DFT results

monoclinic B<sub>2</sub>NbV (space group P2<sub>1</sub>/m), P21/m order with 40% unlike pairs
functional: MS-PBEl
remark: doubtful: it includes the strain energy of another functional's geometry
relative energy E<sub>rel</sub> (reference: Amm2 ordering): 8.282 meV atom⁻¹